DFT results

crystal & space group & theory & electronic DOS in a window of about ±0.4 eV centered on the Fermi energy [states/eV per atom] \\
\hline
LuPd2Ag & C2/m, No. 12 & DFT-PBEsol & 0.388 \\